{"compound": "Cs₈(NO₂)(N₃)₇", "space_group": "P4₂cm", "method": "r2SCAN", "formation enthalpy [eV atom⁻¹]": -0.3}